Computed values

| compound | symmetry | system | method | DFT-RPBE SH adsorption energy [eV] |
|---|---|---|---|---|
| BaCu9Ge4(001) surface | No. 140 | slab: large | RPBE | -1.07 |